Simulation summary

compound; case; method; remark; result
amorphous SiO2 with 4.1 OH per nm²; reaction OH* + CF3COOH → O2CCF3* + H2O (surface group's replacement), 1.45 nm² cell; transition-state theory on ωB97M-V//r²SCAN+rVV10; "not checked against measurements; one patch of a glass that a learned potential made"; "log10 of the rate of crossing the barrier in s⁻¹ (from the gas at 1 Torr, per free site, 200 °C) -3.3; log10 of the rate of crossing the barrier in s⁻¹ (from the gas at 1 Torr, per free site, 300 °C) -2.9; log10 of the rate of crossing the barrier in s⁻¹ (from the gas at 1 Torr, per free site, 400 °C) -2.6; log10 of the rate constant of crossing the barrier in s⁻¹ (from the adsorbed state, 100 °C) -4.2; log10 of the rate constant of crossing the barrier in s⁻¹ (from the adsorbed state, 200 °C) -1.0; log10 of the rate constant of crossing the barrier in s⁻¹ (from the adsorbed state, 300 °C) 1.1"
Si(100) 2×1 with both atoms of every dimer bearing one H; "etch step (*O)(*Si)(*SiH)SiF + HF(g) → (*O)(*Si)SiF2 + *SiH2 (HF breaking the Si-Si dimer bond; O inserted in one of its back bonds), 1.18 nm² cell"; transition-state theory on rev-vdW-DF2//r²SCAN+rVV10; r2SCAN+rVV10 missed its lab check on barriers; "log10 of the rate of crossing the barrier in s⁻¹ (from the gas at 1 Torr, per free site, 25 °C) -14.5; log10 of the rate of crossing the barrier in s⁻¹ (from the gas at 1 Torr, per free site, 250 °C) -6.9; log10 of the rate of crossing the barrier in s⁻¹ (from the gas at 1 Torr, per free site, 600 °C) -2.8; log10 of the rate constant of crossing the barrier in s⁻¹ (from the adsorbed state, 25 °C) -10.0; log10 of the rate constant of crossing the barrier in s⁻¹ (from the adsorbed state, 250 °C) -0.4; log10 of the rate constant of crossing the barrier in s⁻¹ (from the adsorbed state, 600 °C) 4.7"
amorphous Si3N4 with 4.3 × 10¹⁴ F/cm² and 4.3 × 10¹⁴ NH/cm²; "etch step (*N)2SiF2 + HCl(g) → (*N)SiClF2 + *NH (HCl breaking the Si-N back bond; once the site has reacted with 1 HF), at the Si that starts bonded to F at 1.58, F at 1.58, N at 1.72 and N at 1.74 Å, whose 1.72 Å bond breaks, 1.16 nm² cell"; transition-state theory on HSE06-D3(BJ)//r²SCAN+rVV10; "r2SCAN+rVV10 missed its lab check on barriers; its edge-sharing tetrahedra may be unusually reactive; one patch of a glass that a learned potential made; one site of one small amorphous model; the surface is metastable, as it has a lower form"; "log10 of the rate of crossing the barrier in s⁻¹ (from the gas at 1 Torr, per free site, 25 °C) -11.6; log10 of the rate of crossing the barrier in s⁻¹ (from the gas at 1 Torr, per free site, 250 °C) -5.7; log10 of the rate of crossing the barrier in s⁻¹ (from the gas at 1 Torr, per free site, 600 °C) -2.4; log10 of the rate constant of crossing the barrier in s⁻¹ (from the adsorbed state, 25 °C) -7.2; log10 of the rate constant of crossing the barrier in s⁻¹ (from the adsorbed state, 250 °C) 1.0; log10 of the rate constant of crossing the barrier in s⁻¹ (from the adsorbed state, 600 °C) 5.2"
ZrF4(100) in the β phase; ligand transfer F* + SiCl4 → Cl* + SiFCl3, which hands Cl to a top Zr atom (originally bonded to 6 F), 1.54 nm² cell; transition-state theory on RPBE//r²SCAN+rVV10; r2SCAN+rVV10 missed its lab check on barriers; "log10 of the rate of crossing the barrier in s⁻¹ (from the gas at 1 Torr, per free site, 150 °C) -22.7; log10 of the rate of crossing the barrier in s⁻¹ (from the gas at 1 Torr, per free site, 250 °C) -18.3; log10 of the rate of crossing the barrier in s⁻¹ (from the gas at 1 Torr, per free site, 350 °C) -15.3"
H-terminated Ge(111); "reaction Si2H6(g) + H* → SiH3* + SiH4(g) (exchange with a surface group; the molecule's Si atom gives one of its own H atoms to the leaving group, and takes the surface's) at a surface Ge atom, 1.25 nm² cell"; transition-state theory on r²SCAN+rVV10; "not checked against measurements; a higher saddle may lie on the way"; "log10 of the rate of crossing the barrier in s⁻¹ (from the gas at 1 Torr, per free site, 300 °C) -11.3; log10 of the rate of crossing the barrier in s⁻¹ (from the gas at 1 Torr, per free site, 400 °C) -9.2; log10 of the rate of crossing the barrier in s⁻¹ (from the gas at 1 Torr, per free site, 500 °C) -7.6; log10 of the rate constant of crossing the barrier in s⁻¹ (from the adsorbed state, 300 °C) -2.9"
Cl-covered Si0.75Ge0.25(001)-2×1, strained to the lattice of Si (−1.0%); "reaction H2(g) + Cl* → H* + HCl(g) (exchange with a surface group; the two bonds swap partners) at a surface Si atom, 2.36 nm² cell"; transition-state theory on rev-vdW-DF2//r²SCAN+rVV10; "not checked against measurements; one random arrangement of the alloy"; "log10 of the rate of crossing the barrier in s⁻¹ (from the gas at 1 Torr, per free site, 400 °C) -10.2; log10 of the rate of crossing the barrier in s⁻¹ (from the gas at 1 Torr, per free site, 600 °C) -6.9; log10 of the rate of crossing the barrier in s⁻¹ (from the gas at 1 Torr, per free site, 800 °C) -4.8; log10 of the rate of crossing the barrier in s⁻¹ (from the gas at 1 Torr, per free site, 1000 °C) -3.3"
H-covered Si0.5Ge0.5(100) surface (2×1, 1 H on each dimer atom); etch step (*GeH)(*Si)2SiF + HF(g) → (*Si)2SiF2 + *GeH2 (HF breaking the Si-Ge dimer bond), at the Si that starts bonded to F at 1.62, Si at 2.35, Si at 2.36 and Ge at 2.46 Å, whose 2.46 Å bond breaks, 1.22 nm² cell; transition-state theory on rev-vdW-DF2//r²SCAN+rVV10; "r2SCAN+rVV10 missed its lab check on barriers; one random arrangement of the alloy"; "log10 of the rate of crossing the barrier in s⁻¹ (from the gas at 1 Torr, per free site, 25 °C) -12.1; log10 of the rate of crossing the barrier in s⁻¹ (from the gas at 1 Torr, per free site, 250 °C) -5.5; log10 of the rate of crossing the barrier in s⁻¹ (from the gas at 1 Torr, per free site, 600 °C) -1.9; log10 of the rate constant of crossing the barrier in s⁻¹ (from the adsorbed state, 25 °C) -7.8; log10 of the rate constant of crossing the barrier in s⁻¹ (from the adsorbed state, 250 °C) 1.0; log10 of the rate constant of crossing the barrier in s⁻¹ (from the adsorbed state, 600 °C) 5.7"
otherwise H-saturated Si(001)(2×1); "reaction SiH2Cl2(g) → SiH2Cl* + Cl* (dissociative adsorption; SiH2Cl goes to the C atom and Cl to the Si atom) at the two atoms of one dimer (bare Si and bare C), 2.36 nm² cell"; transition-state theory on ωB97M-V//r²SCAN+rVV10; r2SCAN+rVV10 missed its lab check on barriers; "log10 of the rate of crossing the barrier in s⁻¹ (from the gas at 1 Torr, per free site, 400 °C) 4.2; log10 of the rate of crossing the barrier in s⁻¹ (from the gas at 1 Torr, per free site, 600 °C) 3.7; log10 of the rate of crossing the barrier in s⁻¹ (from the gas at 1 Torr, per free site, 800 °C) 3.3; log10 of the rate of crossing the barrier in s⁻¹ (from the gas at 1 Torr, per free site, 1000 °C) 3.1; log10 of the rate constant of crossing the barrier in s⁻¹ (from the adsorbed state, 400 °C) 11.4; log10 of the rate constant of crossing the barrier in s⁻¹ (from the adsorbed state, 600 °C) 11.5"
H/Si(001)-(2×1) with one subsurface P atom under the active site; "reaction Si2H6(g) + H* → SiH3* + SiH4(g) (exchange with a surface group; the molecule's Si atom gives one of its own H atoms to the leaving group, and takes the surface's) at a surface Si atom, 2.36 nm² cell"; transition-state theory on HSE06-D3(BJ)//r²SCAN+rVV10; "not checked against measurements; its electronic state is in doubt"; "log10 of the rate of crossing the barrier in s⁻¹ (from the gas at 1 Torr, per free site, 400 °C) -8.4; log10 of the rate of crossing the barrier in s⁻¹ (from the gas at 1 Torr, per free site, 600 °C) -5.9; log10 of the rate of crossing the barrier in s⁻¹ (from the gas at 1 Torr, per free site, 800 °C) -4.2; log10 of the rate of crossing the barrier in s⁻¹ (from the gas at 1 Torr, per free site, 1000 °C) -3.1; log10 of the rate constant of crossing the barrier in s⁻¹ (from the adsorbed state, 400 °C) -1.3; log10 of the rate constant of crossing the barrier in s⁻¹ (from the adsorbed state, 600 °C) 1.9"
clean a-HfO2; etch step CH2F2(g) → CH2F (on 1 Hf and 1 O) + F (on 1 Hf) (CH2F2 breaking its C-F bond), 1.19 nm² cell; transition-state theory on ωB97M-V//r²SCAN+rVV10; "not checked against measurements; one patch of a glass that a learned potential made"; "log10 of the rate of crossing the barrier in s⁻¹ (from the gas at 1 Torr, per free site, 250 °C) 2.7; log10 of the rate of crossing the barrier in s⁻¹ (from the gas at 1 Torr, per free site, 600 °C) 2.3; log10 of the rate constant of crossing the barrier in s⁻¹ (from the adsorbed state, 25 °C) -0.8; log10 of the rate constant of crossing the barrier in s⁻¹ (from the adsorbed state, 250 °C) 4.8; log10 of the rate constant of crossing the barrier in s⁻¹ (from the adsorbed state, 600 °C) 7.8"
H-passivated GaN(0001), except at the reaction site; "reaction H2(g) + CH3* → H* + CH4(g) (exchange with a surface group; the molecule's H atom bonds to the surface group's C atom, and the rest of the molecule stays on the surface) at a surface Ga atom, H on three top atoms in four, a neighbouring Ga bears H, 1.05 nm² cell"; transition-state theory on r²SCAN+rVV10; not checked against measurements; "log10 of the rate of crossing the barrier in s⁻¹ (from the gas at 1 Torr, per free site, 700 °C) -0.5; log10 of the rate of crossing the barrier in s⁻¹ (from the gas at 1 Torr, per free site, 900 °C) 0.1; log10 of the rate of crossing the barrier in s⁻¹ (from the gas at 1 Torr, per free site, 1100 °C) 0.6"
α-AlF3(01-12) with one added AlF3 unit; "ligand transfer F* + SiCl4 → Cl* + SiFCl3, which hands Cl to the added Al atom (originally bonded to 5 F; already with 2 Cl in place of as many F), 1.92 nm² cell"; transition-state theory on ωB97M-V//r²SCAN+rVV10; "r2SCAN+rVV10 missed its lab check on barriers; a higher saddle may lie on the way; the barrier may be largely the molecule's release from another site; the products lie above the transition state"; "log10 of the rate of crossing the barrier in s⁻¹ (from the gas at 1 Torr, per free site, 150 °C) -0.4; log10 of the rate of crossing the barrier in s⁻¹ (from the gas at 1 Torr, per free site, 250 °C) -0.1; log10 of the rate of crossing the barrier in s⁻¹ (from the gas at 1 Torr, per free site, 350 °C) 0.1; log10 of the rate constant of crossing the barrier in s⁻¹ (from the adsorbed state, 150 °C) 3.7; log10 of the rate constant of crossing the barrier in s⁻¹ (from the adsorbed state, 250 °C) 5.4; log10 of the rate constant of crossing the barrier in s⁻¹ (from the adsorbed state, 350 °C) 6.5"